Calculated properties

## tetragonal Pt₄Pd₃Sb(100) (I4/mmm), 4.0 Å slab
r2SCAN meta-GGA results
nearest-neighbor distance averaged over all atoms: 2.701 angstrom
separation of the film's two opposite outermost atomic planes: 2.129 angstrom
shortest interatomic contact: 2.669 angstrom

## orthorhombic GaAl₂As₂Sb (Imm2), silicon dopant on a gallium site, on 1 of 9 sublattice sites
rev-vdW-DF2 results
calculated largest energy gap near the Fermi level: 0.646 eV
calculated E_gap (HOMO-LUMO): 0.000 eV

## trigonal Co₄PdNi(112̄0) (P3m1), 3.8 Å slab
r2SCAN meta-GGA results
work function Φ: 4.52 eV

## tetragonal V₄CoNi₄ (I4/mmm)
DFT (PBEsol) results
atomic volume: 11.3 Å3/atom

## ScCr2AlS6 (R3), Ga substituting for Al, 1 in 4
r2SCAN meta-GGA results
unit cell dimension a: 6.142 angstrom
lattice constant c: 16.69 angstrom
average of the 6 shortest interatomic distances from the doping site: 2.446 angstrom
change in average atomic volume: 0.317 %

## α-HgS, rhenium dopant on a mercury site, on 1 of 12 sublattice sites
LAK results
calculated E_gap (HOMO-LUMO): 0.000 eV

## monoclinic InClBr₂ (C2), 2D slab, 3L
r2SCAN+D3(BJ) results
cleavage energy: 0.18 J m⁻²

## tetragonal LaSc₂In₃ (P4/mmm)
MACE-MPA-0 (machine-learned potential) results
heat of formation: -0.46 eV per atom

## TiCo2NiSi2 (Pmn21), neutral Co vacancy (4-fold site), 24-atom cell, from the pure elements
r2SCAN meta-GGA results
E_f: 1.14 eV

## monoclinic MgIn₂(001) (C2/c), 6.9 Å slab
r2SCAN meta-GGA results
nearest-neighbor distance averaged over all atoms: 3.173 angstrom
separation of the film's two opposite outermost atomic planes: 4.816 angstrom
shortest interatomic contact: 3.143 angstrom

## V2Mo2Al3 (R-3m), Ta substituting for Mo, 1 in 8
HISS results
electronic DOS in a window of about ±0.4 eV centered on the Fermi energy: 0.429 states/eV per atom

## trigonal CsRbCd₂P₂ (P3̄m1), neutral cesium-on-rubidium antisite, 24-atom supercell, elemental reference states
mBEEF results
remark: doubtful: it includes the strain energy of another functional's geometry
E_f: 0.18 eV

## monoclinic CuZnGaSe₃(010) (Cm), 7.9 Å slab
r2SCAN meta-GGA results
ionisation energy: 5.30 eV

## monoclinic TlBr₂I (C2/m)
rVV10 results
unit cell dimension a: 10.48 angstrom
cell length b: 4.821 angstrom
lattice constant c: 5.806 angstrom

## tetragonal Nb₅Mo(110) (P4/mmm), 4.6 Å slab
r2SCAN meta-GGA results
nearest-neighbor distance averaged over all atoms: 2.643 angstrom
separation of the film's two opposite outermost atomic planes: 2.168 angstrom
shortest interatomic contact: 2.590 angstrom

## trigonal Sn₄AsTe₇ (P3̄m1), bromine dopant on a tellurium site (site 4 of 4), on 1 of 21 sublattice sites
r2SCAN meta-GGA results
remark: doubtful: it includes the strain energy of another functional's geometry
substitutional energy: -0.92 eV

## Ta3B2 (P4/mbm), Hf substituting for Ta (12-fold site), 1 in 24
HISS results
remark: doubtful: the average over energy may be far from the value at the Fermi level itself, and can even change the other way
electronic DOS in a window of about ±0.4 eV centered on the Fermi energy: 0.222 states/eV per atom

## triclinic TaSnPtS₆ (P1)
HSE06 hybrid DFT results
remark: doubtful: the cell's symmetry or starting geometry may have kept it from a lower structure
electronic DOS in a window of about ±0.4 eV centered on the Fermi energy: 0.262 states/eV per atom

## In2Ga6P7As (Cm), neutral Ga vacancy (site 2 of 4), 32-atom cell, from the pure elements
DFT (PBEsol) results
E_f: 3.58 eV

## rhombohedral RuRh₄(101̄1) (R3̄m), 6.9 Å slab
r2SCAN meta-GGA results
nearest-neighbor distance averaged over all atoms: 2.591 angstrom
separation of the film's two opposite outermost atomic planes: 6.191 angstrom
shortest interatomic contact: 2.580 angstrom

## monoclinic CaCdI₄ (C2/m)
TASK results
conduction-band effective mass: 0.72 m₀

## tetragonal Ir₄InSe₈ (I4̄m2), platinum dopant on an iridium site, on 1 of 8 sublattice sites
r2SCAN meta-GGA results
electronic DOS in a window of about ±0.4 eV centered on the Fermi energy: 0.430 states/eV per atom

## tetragonal MgY₂In₉ (P4/mmm), neutral indium-site vacancy (site 1 of 4), 24-atom supercell, elemental reference states
HSE06 hybrid DFT results
remark: doubtful: it includes the strain energy of another functional's geometry
E_f: 0.46 eV

## tetragonal ordered InAs₀.₂Sb₀.₈(100) (I4̄), 5.1 Å slab
WC results
electron affinity χ: 4.15 eV